Relaxed structures from a DFT study of these cases:
- an N vacancy with added O near the interface of Si2N2O on Si(001)
- an N vacancy near the interface of Si2N2O on Si(001)

They can include metastable forms and reference structures, such as a clean host or a free molecule. Learned potentials proposed many of the starting structures, and made any amorphous part.

A periodic cell (H8N49O26Si161, charge -1), relaxed in r2SCAN:
244
Lattice="11.5491 0 0 0 11.5491 0 -0.0578 0.2343 28.0609" pbc="T T T"
O 7.358 7.478 0.108
N 11.326 0.226 0.164
N 3.502 3.333 0.362
Si 9.487 3.902 0.726
Si 6.536 11.478 0.667
Si 1.379 0.332 0.893
Si 5.104 3.7 0.919
Si 5.892 7.636 0.867
Si 1.367 7.778 0.912
Si 9.7 0.095 0.983
Si 10.479 7.807 0.992
Si 2.078 4.023 1.149
Si 1.898 9.815 2.041
Si 5.814 1.807 2.099
Si 9.623 5.868 2.075
Si 5.963 9.648 2.099
Si 5.585 5.712 2.18
Si 9.524 2.057 2.253
Si 9.758 9.675 2.25
Si 1.67 2.085 2.413
Si 1.924 5.985 2.362
Si 7.644 5.817 3.441
Si 3.898 9.764 3.374
Si 3.808 1.918 3.481
Si 7.621 1.987 3.59
Si 11.475 5.777 3.592
Si 7.787 9.622 3.568
Si 0.093 9.754 3.614
Si 11.359 2.043 3.742
Si 3.828 5.931 3.686
Si 3.83 0.049 4.884
Si 3.833 3.884 4.865
Si 7.67 3.94 4.892
Si 7.683 7.707 4.908
Si 11.538 7.769 4.907
Si 3.866 7.902 4.905
Si 7.698 11.582 4.913
Si 11.512 0.079 5.013
Si 11.477 3.951 5.045
Si 5.742 3.942 6.246
Si 1.927 0.076 6.296
Si 5.756 0.063 6.257
Si 1.929 3.9 6.269
Si 9.543 3.941 6.333
Si 1.926 7.792 6.264
Si 5.764 7.81 6.287
Si 9.612 7.756 6.284
Si 9.581 11.599 6.335
Si 5.762 2.014 7.607
Si 1.942 5.837 7.606
Si 5.73 5.855 7.623
Si 1.924 2.003 7.651
Si 9.583 2.001 7.664
Si 9.595 5.853 7.676
Si 1.9 9.701 7.653
Si 5.76 9.722 7.659
Si 9.582 9.674 7.677
Si -0.018 2.007 8.997
Si 3.849 2.029 8.994
Si 7.659 2.01 9.011
Si 0.016 5.813 8.978
Si 3.823 5.828 9.01
Si 7.652 5.859 8.995
Si -0.016 9.694 9.02
Si 3.829 9.717 9.021
Si 7.661 9.716 9.038
Si 0.012 7.729 10.331
Si 3.826 7.76 10.339
Si -0.013 0.097 10.363
Si 3.837 0.129 10.364
Si 7.661 0.105 10.39
Si 0.002 3.913 10.393
Si 3.819 3.917 10.411
Si 7.668 3.938 10.37
Si 7.646 7.768 10.357
Si 9.615 7.736 11.639
Si 9.607 0.105 11.709
Si 1.916 0.177 11.727
Si 5.759 3.908 11.749
Si 9.6 3.92 11.726
Si 5.723 7.737 11.713
Si 1.923 7.764 11.713
Si 5.738 0.129 11.755
Si 1.899 3.898 11.818
Si 5.683 9.689 12.998
Si 9.639 9.662 12.95
Si 1.913 9.754 12.966
Si 9.642 2.009 13.11
Si 5.75 5.818 13.109
Si 1.93 5.869 13.131
Si 9.587 5.864 13.06
Si 5.739 2.04 13.185
Si 1.891 2.002 13.277
Si 7.671 9.553 14.202
Si 0.012 9.83 14.3
Si 11.501 5.977 14.414
Si 3.767 9.716 14.379
Si 7.735 1.951 14.48
Si 3.865 5.786 14.53
Si 7.68 5.782 14.463
Si 11.466 2.04 14.647
Si 3.843 2.004 14.666
Si 7.684 11.39 15.578
Si 3.779 7.797 15.732
Si 7.601 7.756 15.729
Si -0.001 7.995 15.685
Si 0 4.135 15.844
Si 7.807 3.882 15.887
Si 3.862 11.517 15.887
Si 11.432 11.537 15.907
Si 3.79 3.955 16.089
Si 1.875 0.752 16.875
Si 9.566 8.223 16.902
Si 5.874 10.696 16.877
Si 1.862 7.726 17.102
Si 5.652 8.18 17.069
Si 5.882 3.66 17.219
Si 9.389 11.129 17.151
Si 9.727 4.408 17.298
Si 1.789 4.568 17.334
O 9.298 1.006 18.011
N 9.103 9.596 18.042
N 1.678 6.214 18.054
O 1.952 9.085 18.084
N 6.081 2.189 18.272
H 10.046 3.353 18.283
Si 9.761 6.566 18.448
O 5.314 7.262 18.442
N 1.876 0.754 18.634
O 1.478 3.548 18.596
N 6.298 4.687 18.625
Si 6.157 0.488 18.715
N 8.257 7.155 19.083
Si 5.496 5.969 19.428
Si 8.854 1.458 19.488
Si 1.731 2.252 19.516
Si 6.642 3.262 19.505
Si 8.298 8.853 19.458
N 4.84 11.207 19.584
Si 3.285 0.34 19.653
Si 1.105 6.495 19.703
N 11.009 6.99 19.657
Si 1.672 9.353 19.664
N 7.5 0.474 19.875
H 7.908 6.678 19.908
O 6.811 9.381 19.927
O 0.092 9.587 19.948
N 3.382 2.038 20.03
N 8.241 3.015 19.976
N 4.108 5.131 20.031
N 2.101 7.844 20.394
O 10.126 1.181 20.46
N 2.502 10.588 20.534
Si 4.132 3.404 20.702
Si 10.843 8.372 20.698
Si 5.498 10.004 20.728
N 1.329 5.295 20.846
O 6.277 6.464 20.836
O 5.729 3.127 20.862
N 9.233 8.793 20.927
N 0.811 2.488 21.019
Si 2.997 5.468 21.273
N 4.725 8.577 21.438
Si 7.487 0.327 21.586
Si 10.832 2.073 21.619
Si 8.417 3.26 21.691
O 10.027 3.496 21.82
Si 1.35 3.897 21.847
Si 3.076 8.102 21.828
N 3.069 3.876 21.916
N 6.02 11.121 21.976
H 7.675 4.429 22.141
Si 5.912 7.443 22.107
O -0.035 8.203 22.176
Si 2.404 10.766 22.216
N 8.708 10.971 22.339
N 8.025 1.761 22.496
Si 8.689 9.287 22.47
N 3.052 6.568 22.561
N 7.174 8.467 22.744
O 3.598 11.721 22.652
O 1.07 11.424 22.806
N 2.581 9.266 22.967
Si 5.107 0.31 23.19
N 10.741 1.409 23.233
Si 9.124 0.707 23.413
N 5.159 2.021 23.376
H 6.046 2.506 23.401
N 0.812 4.254 23.489
N 5.385 6.377 23.476
H 6.79 8.817 23.623
Si 11.103 8.073 23.74
Si 0.811 1.065 23.883
O 7.953 6.06 23.87
N 10.542 6.496 23.948
N 9.734 9.12 23.913
N 2.204 2.103 23.973
Si 3.781 5.96 24.018
Si 3.879 2.596 24.306
N 3.501 4.299 24.472
Si 11.326 5.108 24.463
Si 6.532 5.955 24.615
Si 2.199 9.368 24.623
Si 1.897 3.651 24.693
Si 9.214 5.941 24.829
N 0.889 8.219 24.837
N 5.366 11.345 24.793
H 1.794 10.706 24.934
N 8.506 11.553 24.907
N 9.876 4.353 25.032
H 5.194 10.396 25.098
O 6.559 4.45 25.22
Si 9.2 10.024 25.278
O 0.564 0.697 25.449
N 3.212 6.772 25.436
O 3.465 9.292 25.711
O 6.436 7.088 25.791
N 0.651 5.558 25.921
Si 1.512 6.995 25.89
N 4.125 2.065 25.977
Si 5.407 0.953 26.06
N 6.853 1.937 26.139
O 8.071 9.179 26.105
O 8.92 6.679 26.25
N 9.787 1.729 26.317
O 10.406 10.482 26.282
Si 8.251 0.969 26.367
N 1.623 3.238 26.354
Si 10.973 0.469 26.54
Si 9.758 3.423 26.453
Si 6.87 3.605 26.596
Si 7.7 7.695 26.61
Si 3.555 7.956 26.651
Si 2.942 2.431 27.154
Si 0.789 4.422 27.278
N 8.362 3.866 27.369
N 1.992 7.706 27.395
O 5.452 11.626 27.443
O 5.775 4.228 27.569
H 10.021 8.189 27.641
N 10.782 3.964 27.708
O 4.723 8.048 27.728
O 2.409 1.009 27.792
N 8.139 0.28 28.003

A periodic cell (H8N49O26Si161, net moment 1 μB), relaxed in r2SCAN:
244
Lattice="11.5491 0 0 0 11.5491 0 -0.0578 0.2343 28.0609" pbc="T T T"
O 7.361 7.473 0.11
N 11.326 0.227 0.167
N 3.502 3.334 0.364
Si 9.487 3.904 0.722
Si 6.537 11.477 0.669
Si 1.379 0.332 0.896
Si 5.104 3.7 0.919
Si 5.895 7.634 0.868
Si 1.365 7.776 0.911
Si 9.7 0.096 0.985
Si 10.478 7.809 0.991
Si 2.076 4.024 1.148
Si 1.898 9.814 2.041
Si 5.814 1.809 2.098
Si 9.621 5.87 2.074
Si 5.964 9.646 2.1
Si 5.585 5.712 2.181
Si 9.524 2.06 2.252
Si 9.758 9.675 2.251
Si 1.669 2.087 2.413
Si 1.923 5.985 2.364
Si 7.644 5.819 3.441
Si 3.898 9.765 3.374
Si 3.808 1.921 3.48
Si 7.621 1.991 3.589
Si 11.472 5.78 3.593
Si 7.787 9.624 3.569
Si 0.093 9.755 3.614
Si 11.358 2.047 3.742
Si 3.827 5.933 3.686
Si 3.829 0.051 4.882
Si 3.833 3.886 4.864
Si 7.67 3.943 4.891
Si 7.682 7.709 4.907
Si 11.535 7.772 4.908
Si 3.865 7.904 4.905
Si 7.698 11.586 4.91
Si 11.511 0.082 5.011
Si 11.475 3.954 5.046
Si 5.742 3.947 6.244
Si 1.926 0.08 6.292
Si 5.756 0.069 6.253
Si 9.578 0.054 6.333
Si 1.928 3.904 6.266
Si 9.54 3.946 6.333
Si 1.925 7.795 6.263
Si 5.765 7.814 6.287
Si 9.607 7.76 6.286
Si 1.922 2.007 7.647
Si 5.762 2.019 7.604
Si 1.94 5.841 7.603
Si 5.731 5.859 7.623
Si 1.899 9.706 7.649
Si 9.581 2.005 7.661
Si 9.591 5.857 7.678
Si 5.76 9.73 7.657
Si 9.578 9.681 7.678
Si -0.019 2.013 8.991
Si 3.848 2.035 8.988
Si 7.657 2.018 9.008
Si 0.013 5.818 8.974
Si 3.822 5.834 9.005
Si 7.649 5.865 9.003
Si -0.018 9.7 9.015
Si 3.828 9.724 9.015
Si 7.657 9.727 9.043
Si 0.007 7.735 10.323
Si 3.825 7.767 10.332
Si -0.018 0.103 10.356
Si 3.837 0.136 10.358
Si 7.659 0.12 10.395
Si -0.002 3.917 10.387
Si 3.818 3.922 10.405
Si 7.663 3.939 10.373
Si 7.643 7.779 10.36
Si 9.615 7.745 11.638
Si 9.61 0.113 11.713
Si 1.914 0.18 11.715
Si 9.6 3.931 11.727
Si 5.718 7.744 11.713
Si 1.92 7.771 11.7
Si 5.73 0.137 11.761
Si 1.896 3.914 11.807
Si 5.75 3.917 11.754
Si 5.686 9.694 12.999
Si 9.635 9.67 12.954
Si 1.91 9.761 12.953
Si 9.63 2.019 13.114
Si 5.748 5.827 13.11
Si 1.924 5.881 13.121
Si 9.58 5.875 13.06
Si 5.743 2.048 13.196
Si 1.888 2.012 13.253
Si 7.67 9.552 14.206
Si 0.017 9.835 14.293
Si 11.497 6.003 14.402
Si 3.759 9.712 14.365
Si 7.733 1.958 14.497
Si 3.857 5.803 14.515
Si 7.677 5.787 14.466
Si 3.833 2.027 14.65
Si 11.466 2.074 14.622
Si 7.669 11.389 15.58
Si 3.776 7.802 15.733
Si 7.602 7.757 15.735
Si -0.005 8.009 15.692
Si -0.009 4.174 15.837
Si 7.811 3.892 15.895
Si 3.882 11.523 15.863
Si 11.386 11.567 15.88
Si 3.805 3.987 16.086
Si 1.856 0.431 16.934
Si 9.562 8.227 16.91
Si 5.872 10.696 16.899
Si 1.862 7.732 17.106
Si 5.652 8.174 17.072
Si 5.892 3.667 17.229
Si 9.363 11.134 17.166
Si 9.727 4.415 17.307
Si 1.786 4.578 17.329
O 9.288 1.015 18.011
N 9.1 9.6 18.046
N 1.68 6.215 18.051
O 1.956 9.095 18.088
N 6.085 2.193 18.272
H 10.062 3.351 18.277
O 5.312 7.261 18.442
O 1.469 3.507 18.543
Si 9.764 6.57 18.456
N 1.89 0.723 18.63
N 6.303 4.691 18.629
Si 6.159 0.496 18.731
N 8.259 7.157 19.084
Si 5.496 5.969 19.435
Si 8.854 1.462 19.496
Si 1.726 2.239 19.5
Si 6.647 3.264 19.511
Si 8.3 8.852 19.47
N 4.849 11.205 19.596
Si 3.3 0.332 19.68
Si 1.107 6.491 19.708
N 11.014 6.989 19.659
Si 1.674 9.347 19.677
N 7.502 0.477 19.88
H 7.906 6.678 19.907
O 6.813 9.381 19.926
O 0.093 9.582 19.945
N 3.378 2.037 20.005
N 8.246 3.019 19.979
N 4.109 5.125 20.027
N 2.105 7.838 20.394
O 10.131 1.174 20.452
N 2.502 10.584 20.542
Si 4.131 3.398 20.697
Si 10.846 8.37 20.706
Si 5.506 9.997 20.744
N 1.334 5.277 20.831
O 6.279 6.463 20.837
O 5.726 3.116 20.858
N 9.236 8.791 20.932
N 0.813 2.476 21
Si 2.998 5.458 21.274
N 4.728 8.57 21.439
Si 7.492 0.327 21.595
Si 10.836 2.062 21.617
Si 8.426 3.261 21.698
O 10.038 3.49 21.812
Si 1.352 3.883 21.843
Si 3.081 8.095 21.835
N 3.07 3.863 21.91
N 6.026 11.119 21.984
H 7.684 4.431 22.143
Si 5.916 7.437 22.115
O -0.028 8.204 22.179
Si 2.408 10.761 22.228
N 8.715 10.97 22.339
N 8.034 1.761 22.497
Si 8.693 9.286 22.478
N 3.052 6.558 22.559
O 3.604 11.725 22.637
N 7.175 8.469 22.743
O 1.073 11.419 22.81
N 2.59 9.26 22.973
Si 5.108 0.311 23.196
N 10.747 1.405 23.23
Si 9.13 0.704 23.418
N 5.16 2.021 23.377
H 6.049 2.502 23.424
N 0.81 4.245 23.479
N 5.386 6.374 23.477
H 6.791 8.818 23.623
Si 11.105 8.071 23.745
Si 0.815 1.061 23.888
O 7.953 6.059 23.869
N 10.543 6.493 23.941
N 9.737 9.118 23.916
N 2.205 2.1 23.972
Si 3.782 5.955 24.022
Si 3.88 2.593 24.311
N 3.499 4.296 24.468
Si 11.325 5.102 24.453
Si 6.534 5.951 24.618
Si 2.201 9.364 24.632
Si 1.895 3.649 24.693
Si 9.216 5.94 24.827
N 0.891 8.217 24.84
N 5.36 11.343 24.797
H 1.801 10.705 24.932
N 8.508 11.551 24.908
N 9.876 4.35 25.026
H 5.191 10.394 25.102
O 6.558 4.445 25.217
Si 9.2 10.022 25.283
N 3.215 6.772 25.434
O 0.565 0.692 25.451
O 3.465 9.29 25.72
O 6.437 7.084 25.792
N 0.659 5.548 25.907
Si 1.514 6.989 25.889
N 4.126 2.065 25.98
Si 5.407 0.95 26.065
N 6.853 1.934 26.139
O 8.069 9.177 26.105
O 8.924 6.679 26.247
N 9.788 1.728 26.316
O 10.406 10.48 26.286
Si 8.252 0.968 26.369
N 1.623 3.233 26.354
Si 9.758 3.423 26.45
Si 10.973 0.468 26.543
Si 6.87 3.603 26.596
Si 7.702 7.692 26.612
Si 3.556 7.951 26.655
Si 2.942 2.429 27.157
Si 0.789 4.419 27.274
N 8.362 3.866 27.366
N 1.993 7.696 27.396
O 5.451 11.625 27.448
O 5.775 4.228 27.568
H 10.019 8.192 27.64
N 10.781 3.968 27.704
O 4.725 8.043 27.731
O 2.411 1.007 27.796
N 8.14 0.281 28.005

A periodic cell (H8N49O26Si161, charge +1), relaxed in r2SCAN:
244
Lattice="11.5491 0 0 0 11.5491 0 -0.0578 0.2343 28.0609" pbc="T T T"
O 7.358 7.471 0.101
N 11.325 0.232 0.17
N 3.499 3.335 0.361
Si 9.49 3.91 0.715
Si 6.538 11.482 0.673
Si 1.381 0.333 0.895
Si 5.101 3.7 0.92
Si 5.894 7.629 0.864
Si 1.363 7.77 0.907
Si 9.7 0.097 0.987
Si 10.476 7.806 0.991
Si 2.073 4.025 1.143
Si 1.898 9.808 2.04
Si 5.814 1.81 2.102
Si 9.621 5.869 2.077
Si 5.964 9.642 2.098
Si 9.524 2.063 2.248
Si 5.585 5.709 2.185
Si 9.757 9.673 2.252
Si 1.67 2.087 2.413
Si 1.921 5.983 2.365
Si 7.644 5.813 3.445
Si 3.899 9.757 3.377
Si 3.807 1.917 3.483
Si 7.623 1.989 3.589
Si 11.472 5.776 3.596
Si 7.786 9.617 3.57
Si 0.092 9.748 3.617
Si 11.357 2.043 3.741
Si 3.826 5.929 3.689
Si 3.829 0.046 4.883
Si 3.833 3.881 4.867
Si 7.67 3.937 4.895
Si 7.682 7.702 4.912
Si 11.532 7.765 4.916
Si 3.867 7.896 4.914
Si 7.698 11.581 4.909
Si 11.51 0.076 5.012
Si 11.474 3.948 5.048
Si 5.742 3.937 6.248
Si 1.925 0.072 6.293
Si 5.757 0.062 6.256
Si 1.927 3.895 6.268
Si 9.539 3.936 6.336
Si 9.603 7.748 6.297
Si 1.924 7.785 6.269
Si 5.768 7.802 6.299
Si 9.576 11.596 6.335
Si 1.921 1.998 7.649
Si 5.762 2.011 7.61
Si 1.939 5.827 7.609
Si 5.735 5.841 7.637
Si 9.578 1.997 7.667
Si 9.585 5.839 7.691
Si 1.898 9.699 7.652
Si 5.762 9.723 7.662
Si 9.575 9.675 7.684
Si 3.846 2.024 8.992
Si 7.655 2.008 9.019
Si 11.529 2.002 8.994
Si 0.011 5.8 8.98
Si 3.821 5.817 9.012
Si 7.648 5.833 9.03
Si -0.019 9.69 9.017
Si 3.829 9.714 9.017
Si 7.656 9.719 9.054
Si 0.004 7.721 10.319
Si 3.826 7.754 10.329
Si -0.019 0.093 10.359
Si 3.837 0.126 10.362
Si 7.659 0.116 10.408
Si -0.005 3.899 10.398
Si 3.816 3.905 10.416
Si 7.66 3.905 10.421
Si 7.643 7.763 10.362
Si 9.615 7.727 11.636
Si 9.615 0.104 11.725
Si 1.913 0.165 11.717
Si 5.717 7.722 11.711
Si 1.918 7.756 11.69
Si 5.725 0.125 11.772
Si 1.894 3.899 11.817
Si 5.727 3.882 11.798
Si 9.616 3.896 11.768
Si 1.907 9.742 12.945
Si 9.623 9.653 12.947
Si 5.697 9.673 12.987
Si 5.744 5.816 13.125
Si 1.923 5.874 13.118
Si 9.576 5.864 13.065
Si 9.652 1.978 13.175
Si 1.89 1.993 13.26
Si 5.721 2.005 13.256
Si 7.668 9.539 14.207
Si 3.767 9.696 14.335
Si 0.007 9.829 14.273
Si 11.499 5.989 14.398
Si 7.733 1.938 14.528
Si 3.843 5.794 14.523
Si 7.677 5.768 14.473
Si 3.788 1.986 14.709
Si 11.515 2.043 14.683
Si 7.661 11.367 15.591
Si 7.596 7.742 15.728
Si 3.799 7.814 15.73
Si 11.498 8.013 15.673
Si 7.819 3.882 15.907
Si -0.008 4.181 15.85
Si 3.833 11.432 15.91
Si 11.412 11.493 15.933
Si 3.812 3.991 16.096
Si 9.538 8.214 16.921
Si 5.867 10.685 16.915
Si 1.842 7.754 17.031
Si 5.667 8.174 17.081
Si 5.901 3.666 17.234
Si 9.352 11.117 17.178
Si 1.83 11.222 17.215
Si 9.732 4.405 17.328
Si 1.796 4.597 17.317
O 9.292 1.005 18.007
N 1.682 6.271 18.023
O 1.898 9.467 18.017
N 9.094 9.585 18.056
N 6.09 2.191 18.269
H 10.084 3.341 18.291
O 5.317 7.264 18.441
O 1.472 3.488 18.497
Si 9.759 6.565 18.465
N 1.926 0.663 18.61
N 6.315 4.692 18.628
Si 6.166 0.498 18.738
N 8.257 7.148 19.098
Si 1.718 2.212 19.449
Si 5.509 5.972 19.432
Si 8.86 1.461 19.494
Si 6.652 3.263 19.511
Si 8.297 8.844 19.484
N 11.018 7.029 19.641
N 4.861 11.21 19.611
Si 3.33 0.353 19.717
Si 1.109 6.537 19.684
Si 1.646 9.455 19.715
N 7.508 0.477 19.88
H 7.91 6.669 19.925
O 6.816 9.385 19.927
O 0.062 9.628 19.949
N 3.372 2.056 19.958
N 8.251 3.018 19.973
N 4.11 5.132 19.997
N 2.118 7.915 20.306
O 10.139 1.169 20.445
N 2.503 10.636 20.589
Si 4.126 3.411 20.669
Si 10.837 8.39 20.711
O 5.716 3.115 20.845
N 1.344 5.308 20.787
O 6.275 6.469 20.836
Si 5.525 10.01 20.761
N 9.228 8.79 20.943
N 0.812 2.485 20.954
Si 3.006 5.465 21.248
N 4.734 8.587 21.427
Si 7.504 0.338 21.599
Si 10.845 2.066 21.605
Si 8.437 3.269 21.693
O 10.05 3.498 21.789
Si 1.344 3.898 21.803
Si 3.09 8.129 21.806
N 3.062 3.873 21.878
N 6.037 11.136 21.992
H 7.694 4.443 22.128
Si 5.915 7.446 22.115
O -0.012 8.219 22.169
Si 2.421 10.785 22.277
N 8.727 10.98 22.336
N 8.045 1.772 22.493
N 3.054 6.584 22.512
Si 8.689 9.297 22.489
O 3.621 0.197 22.662
N 7.169 8.482 22.745
O 1.075 11.431 22.832
N 2.599 9.264 22.975
Si 5.13 0.333 23.213
N 10.754 1.422 23.223
Si 9.14 0.715 23.421
N 5.167 2.043 23.379
H 6.05 2.531 23.449
N 0.808 4.26 23.44
N 5.38 6.387 23.466
H 6.794 8.807 23.638
Si 11.104 8.077 23.738
Si 0.816 1.084 23.898
O 7.942 6.061 23.856
N 10.534 6.5 23.918
N 9.739 9.125 23.914
N 2.202 2.124 23.96
Si 3.774 5.976 23.998
Si 3.876 2.61 24.309
N 3.493 4.318 24.441
Si 11.316 5.105 24.423
Si 6.526 5.961 24.614
Si 2.202 9.361 24.639
Si 1.889 3.678 24.679
Si 9.209 5.946 24.811
N 0.886 8.22 24.833
N 5.38 11.357 24.807
H 1.796 10.704 24.928
N 8.514 11.561 24.905
N 9.871 4.355 25.007
H 5.22 10.405 25.108
O 6.546 4.458 25.217
Si 9.206 10.032 25.285
N 3.208 6.792 25.407
O 0.57 0.708 25.457
O 3.46 9.3 25.731
O 6.435 7.104 25.776
N 0.67 5.536 25.87
Si 1.511 6.988 25.875
N 4.126 2.078 25.974
Si 5.409 0.966 26.073
N 6.855 1.947 26.14
O 8.073 9.187 26.104
O 8.922 6.687 26.229
N 9.79 1.738 26.314
N 1.628 3.241 26.34
O 10.414 10.49 26.282
Si 8.253 0.979 26.371
Si 9.757 3.434 26.439
Si 10.976 0.478 26.547
Si 6.869 3.616 26.596
Si 7.702 7.7 26.604
Si 3.552 7.95 26.652
Si 2.939 2.434 27.152
Si 0.792 4.423 27.261
N 8.364 3.881 27.358
N 1.987 7.68 27.388
O 5.446 11.642 27.455
O 5.775 4.234 27.573
H 10.017 8.184 27.64
N 10.781 3.985 27.689
O 4.718 8.028 27.729
O 2.406 1.012 27.79
N 8.14 0.286 28.004

A periodic cell (H8N49O26Si161, charge -1), relaxed in r2SCAN:
244
Lattice="11.5491 0 0 0 11.5491 0 -0.0578 0.2343 28.0609" pbc="T T T"
O 7.356 7.489 0.101
N 11.325 0.236 0.172
N 3.501 3.341 0.368
Si 9.492 3.914 0.728
Si 6.537 11.491 0.678
Si 1.381 0.339 0.894
Si 5.102 3.705 0.928
Si 5.892 7.637 0.865
Si 1.366 7.776 0.911
Si 9.699 0.099 0.986
Si 10.479 7.806 0.992
Si 2.075 4.028 1.151
Si 1.898 9.812 2.038
Si 5.816 1.813 2.109
Si 9.623 5.87 2.084
Si 5.961 9.646 2.098
Si 5.588 5.714 2.187
Si 9.756 9.671 2.249
Si 9.525 2.06 2.254
Si 1.671 2.087 2.416
Si 1.923 5.986 2.368
Si 7.645 5.808 3.449
Si 3.896 9.751 3.376
Si 3.807 1.912 3.486
Si 7.625 1.982 3.595
Si 11.476 5.77 3.599
Si 7.785 9.61 3.568
Si 0.093 9.74 3.613
Si 11.359 2.035 3.744
Si 3.827 5.924 3.691
Si 3.833 3.874 4.87
Si 7.671 3.929 4.9
Si 7.681 7.696 4.914
Si 11.534 7.757 4.915
Si 3.865 7.889 4.915
Si 3.825 11.585 4.881
Si 7.697 11.57 4.911
Si 11.512 0.064 5.009
Si 11.477 3.94 5.049
Si 1.924 0.056 6.295
Si 1.928 3.882 6.273
Si 5.742 3.924 6.252
Si 9.543 3.923 6.339
Si 9.606 7.735 6.295
Si 1.923 7.771 6.272
Si 5.765 7.787 6.298
Si 5.751 11.592 6.25
Si 9.581 11.577 6.33
Si 5.756 1.987 7.601
Si 1.938 5.814 7.616
Si 5.734 5.828 7.639
Si 1.921 1.979 7.651
Si 9.586 1.974 7.658
Si 9.588 5.828 7.691
Si 1.897 9.682 7.657
Si 5.756 9.706 7.659
Si 9.579 9.658 7.681
Si -0.019 1.98 8.998
Si 3.845 2 8.993
Si 7.657 1.97 8.991
Si 0.01 5.784 8.989
Si 3.822 5.799 9.019
Si 7.65 5.816 9.027
Si 3.826 9.69 9.023
Si 7.655 9.693 9.039
Si 11.529 9.669 9.023
Si 0.006 7.703 10.333
Si 3.823 7.733 10.343
Si 3.833 0.101 10.366
Si -0.004 3.878 10.401
Si 3.813 3.88 10.415
Si 7.66 3.861 10.38
Si 7.645 7.749 10.361
Si -0.017 11.62 10.366
Si 7.659 11.632 10.389
Si 9.61 7.698 11.642
Si 1.912 0.14 11.73
Si 9.592 3.852 11.735
Si 1.917 7.723 11.711
Si 5.725 7.696 11.712
Si 9.605 11.611 11.716
Si 5.748 3.847 11.761
Si 1.894 3.887 11.822
Si 5.733 11.642 11.759
Si 9.56 5.806 13.029
Si 9.64 9.625 12.963
Si 1.914 9.716 12.963
Si 5.692 9.652 12.991
Si 9.636 1.941 13.149
Si 5.75 5.766 13.088
Si 5.724 1.981 13.226
Si 1.924 5.847 13.152
Si 1.885 1.975 13.264
Si 7.67 9.524 14.207
Si 0.02 9.788 14.307
Si 7.67 5.755 14.447
Si 11.464 5.935 14.384
Si 3.774 9.68 14.363
Si 7.724 1.928 14.518
Si 3.876 5.781 14.519
Si 3.812 1.972 14.688
Si 11.479 1.994 14.665
Si 7.664 11.358 15.589
Si 7.59 7.726 15.727
Si 3.823 7.783 15.723
Si 11.487 7.935 15.653
Si 11.515 4.106 15.817
Si 7.803 3.883 15.899
Si 3.808 11.451 15.912
Si 11.444 11.476 15.954
Si 3.791 3.963 16.071
Si 1.826 6.976 16.573
Si 9.541 8.213 16.898
Si 5.855 10.693 16.903
Si 5.663 8.189 17.065
Si 5.874 3.662 17.215
Si 9.368 11.112 17.167
Si 9.726 4.4 17.302
Si 1.762 4.533 17.257
Si 1.846 11.253 17.291
O 9.295 0.999 18.012
N 1.653 6.094 18.09
N 9.093 9.584 18.052
O 1.961 9.776 18.093
N 6.083 2.201 18.277
H 10.046 3.344 18.287
O 5.335 7.292 18.445
O 1.44 3.482 18.51
Si 9.769 6.577 18.453
N 1.95 0.762 18.64
N 6.293 4.702 18.615
Si 6.164 0.508 18.727
N 8.267 7.15 19.109
Si 5.507 5.995 19.421
Si 8.861 1.478 19.487
Si 1.739 2.256 19.476
Si 6.642 3.284 19.503
Si 8.301 8.85 19.475
N 11.025 7.056 19.63
N 4.859 11.24 19.614
Si 3.325 0.394 19.735
Si 1.118 6.556 19.663
Si 1.669 9.525 19.678
N 7.508 0.495 19.882
H 7.936 6.673 19.942
O 6.824 9.403 19.941
N 3.387 2.091 20.033
N 8.242 3.034 19.972
N 4.115 5.167 20.019
O 0.081 9.665 19.977
N 2.123 7.958 20.283
O 10.136 1.208 20.456
N 2.517 10.682 20.631
Si 4.135 3.456 20.698
Si 10.857 8.414 20.695
Si 5.518 10.035 20.747
N 1.333 5.359 20.829
O 6.274 6.492 20.837
O 5.73 3.161 20.862
N 9.24 8.809 20.937
N 0.819 2.524 20.994
Si 2.998 5.509 21.252
N 4.732 8.619 21.435
Si 7.498 0.357 21.593
Si 10.846 2.107 21.61
Si 8.425 3.288 21.685
O 10.035 3.529 21.806
Si 1.348 3.946 21.816
Si 3.074 8.167 21.782
N 3.067 3.925 21.908
N 6.03 11.157 21.995
H 7.683 4.458 22.13
Si 5.91 7.474 22.104
O -0.015 8.22 22.171
Si 2.42 10.812 22.299
N 8.72 11 22.34
N 8.036 1.791 22.497
N 3.057 6.629 22.517
Si 8.692 9.314 22.473
N 7.174 8.497 22.744
O 3.612 0.198 22.769
O 1.069 11.45 22.863
N 2.584 9.282 22.981
Si 5.142 0.343 23.23
N 10.748 1.453 23.232
Si 9.137 0.738 23.413
N 5.176 2.056 23.394
H 6.052 2.559 23.411
N 0.812 4.291 23.468
N 5.38 6.408 23.467
H 6.791 8.844 23.625
Si 11.104 8.091 23.732
Si 0.81 1.116 23.902
O 7.942 6.078 23.863
N 10.532 6.516 23.937
N 9.74 9.143 23.91
N 2.203 2.149 23.974
Si 3.77 6.003 23.988
Si 3.879 2.63 24.306
Si 11.317 5.126 24.447
N 3.503 4.341 24.46
Si 6.522 5.983 24.612
Si 2.196 9.374 24.637
Si 1.898 3.699 24.685
Si 9.206 5.96 24.819
N 0.879 8.232 24.84
N 5.42 11.37 24.826
N 8.52 11.581 24.907
N 9.87 4.372 25.025
H 1.777 10.707 24.957
H 5.217 10.425 25.127
O 6.552 4.483 25.23
Si 9.21 10.049 25.276
N 3.202 6.805 25.412
O 0.569 0.741 25.466
O 3.463 9.316 25.73
O 6.432 7.127 25.778
N 0.651 5.567 25.905
Si 1.506 7.008 25.882
N 4.125 2.09 25.976
Si 5.414 0.986 26.078
O 8.082 9.204 26.108
N 6.859 1.966 26.152
O 8.914 6.698 26.24
N 9.787 1.753 26.331
N 1.632 3.267 26.348
O 10.417 10.505 26.279
Si 8.253 0.99 26.371
Si 10.974 0.493 26.547
Si 9.757 3.449 26.451
Si 6.872 3.635 26.603
Si 7.7 7.72 26.603
Si 3.551 7.965 26.649
Si 2.939 2.448 27.151
Si 0.791 4.44 27.274
N 8.365 3.896 27.372
N 1.99 7.701 27.393
O 5.439 11.667 27.466
O 5.775 4.244 27.581
H 10.022 8.181 27.639
N 10.784 3.987 27.705
O 4.717 8.037 27.73
O 2.401 1.025 27.788
N 8.137 0.29 28.005
